Within HSE06, the Si_Ga–V_Ga complex in AsGa (charge -1, spin 1/2, about C1 symmetry, nucleus: As with 3 Ga at 2.45 Å, with the most spin) (remark: the isotropic part lacks core polarization; in a test radical the isotropic part was over 25% off the all-electron value) is found to have an isotropic part of the ⁷⁵As hyperfine interaction of 436 MHz and an axial hyperfine interaction parameter b for ⁷⁵As (where A∥ = a + 2b) of 152 MHz.